Simulation summary

AlBN$_{2}$ in R3m, under biaxial strain of +0.8% in the (0001) plane by HSE06@PBE => calculated lowest direct band-gap energy E$_{dir}$ 5.380 eV